Computed values

## InP [#216], (111) ISF, repeated every 48 Å
TASK on r2SCAN geometries results
remark: not checked against measurements; a shift away from the gap comes only from the repetition
calculated narrowing of the energy gap E_g: -0.006 eV
valence band edge shift with respect to the perfect crystal: 0.008 eV
ΔE_c relative to the perfect crystal (positive = higher in energy): 0.014 eV

## GaAs [#216], (111) ISF, repeated every 46 Å
HSE06 on r2SCAN geometries results
remark: a shift away from the gap comes only from the repetition; may be wrong, to judge by measurements
calculated narrowing of the energy gap E_g: 0.011 eV
valence band edge shift with respect to the perfect crystal: 0.021 eV
ΔE_c relative to the perfect crystal (positive = higher in energy): 0.011 eV

## SiC [P63mc], I1 stacking fault on (0001), repeated every 48 Å
HSE06 on r2SCAN geometries results
remark: a shift away from the gap comes only from the repetition
calculated narrowing of the energy gap E_g: -0.040 eV
valence band edge shift with respect to the perfect crystal: 0.011 eV
ΔE_c relative to the perfect crystal (positive = higher in energy): 0.050 eV

## BeO [#186], intrinsic I_2 fault on the (0001) plane, repeated every 48 Å
HSE06 on r2SCAN geometries results
calculated narrowing of the energy gap E_g: 0.058 eV
valence band edge shift with respect to the perfect crystal: 0.019 eV
ΔE_c relative to the perfect crystal (positive = higher in energy): -0.039 eV
calculated band gap of the perfect crystal: 9.564 eV

## ZnTe [#216], (111) ISF, under 2% compressive biaxial strain in the plane, repeated every 50 Å
HSE06 on r2SCAN geometries results
remark: not checked against measurements; a shift away from the gap comes only from the repetition
calculated narrowing of the energy gap E_g: 0.004 eV
valence band edge shift with respect to the perfect crystal: 0.009 eV
ΔE_c relative to the perfect crystal (positive = higher in energy): 0.005 eV

## BAs [F-43m], coherent twin boundary on (111), a rotation twin, repeated every 36 Å
DFT-r2SCAN results
remark: not checked against measurements; a shift away from the gap comes only from the repetition
calculated narrowing of the energy gap E_g: -0.024 eV
valence band edge shift with respect to the perfect crystal: 0.021 eV
ΔE_c relative to the perfect crystal (positive = higher in energy): 0.045 eV

## Si [#194], I3 stacking fault, also called T2, on the (0001) plane, repeated every 51 Å
TASK on r2SCAN geometries results
remark: not checked against measurements; a shift away from the gap comes only from the repetition
calculated narrowing of the energy gap E_g: -0.024 eV
valence band edge shift with respect to the perfect crystal: -0.022 eV
ΔE_c relative to the perfect crystal (positive = higher in energy): 0.001 eV

## GaP [#186], (11-20) prismatic stacking fault, with a shift of 1/2[1-101], repeated every 31 Å
HSE06 on r2SCAN geometries results
remark: not checked against measurements
calculated narrowing of the energy gap E_g: 0.065 eV
valence band edge shift with respect to the perfect crystal: 0.046 eV
ΔE_c relative to the perfect crystal (positive = higher in energy): -0.019 eV
calculated band gap of the perfect crystal: 2.176 eV

## AlN [P63mc], I2 stacking fault on (0001), repeated every 50 Å
TASK on r2SCAN geometries results
remark: not checked against measurements
calculated narrowing of the energy gap E_g: 0.710 eV
valence band edge shift with respect to the perfect crystal: 0.071 eV
ΔE_c relative to the perfect crystal (positive = higher in energy): -0.640 eV

## InAs [F-43m], twin lamella three spacings thick on (111), both faces together, repeated every 53 Å
HSE06 on r2SCAN geometries results
remark: not checked against measurements; the cell has little or no gap; a shift away from the gap comes only from the repetition
calculated narrowing of the energy gap E_g: -0.012 eV
valence band edge shift with respect to the perfect crystal: -0.001 eV
ΔE_c relative to the perfect crystal (positive = higher in energy): 0.011 eV

## InSb [F-43m], intrinsic stacking fault on (111), under 2% tensile biaxial strain in the plane, repeated every 52 Å
HSE06 on r2SCAN geometries results
remark: not checked against measurements; the cell has little or no gap
calculated narrowing of the energy gap E_g: 0.120 eV
valence band edge shift with respect to the perfect crystal: 0.108 eV
ΔE_c relative to the perfect crystal (positive = higher in energy): -0.012 eV
calculated band gap of the perfect crystal: 0.188 eV

## CdS [#186], I3 stacking fault, also called T2, on the (0001) plane, repeated every 54 Å
TASK on r2SCAN geometries results
remark: not checked against measurements
calculated narrowing of the energy gap E_g: 0.030 eV
valence band edge shift with respect to the perfect crystal: 0.010 eV
ΔE_c relative to the perfect crystal (positive = higher in energy): -0.021 eV